{"formula": "TlAlBr4", "sg": "C2/m", "xc": "rev-vdW-DF2", "mean spacing of the layers [Å]": 5.702}
{"formula": "HfPtSi", "sg": "Pnma", "xc": "LDA", "computed gap between filled and empty levels [eV]": 0.000}
{"formula": "ferroelectric LiTaO3", "sg": "R3c", "case": "neutral tantalum vacancy, 40 atoms/cell", "xc": "PBEsol", "net spin moment of the cell [μB]": 4.998, "largest spin moment on one atom [μB]": 0.822}
{"formula": "TaSi4C5", "sg": "P3m1", "case": "boron at the carbon position (site 3 of 5), 1/20 substitution", "xc": "GFN1-xTB (tight binding)", "density of states within about 0.4 eV of the Fermi level [states/eV per atom]": 0.228}